* BaLa5Se6 [C2/m]: r2SCAN+rVV10 reflectivity at 450 nm 8 %, reflectivity at 550 nm 26 %, reflectivity at 633 nm 23 %, reflectivity at 650 nm 24 %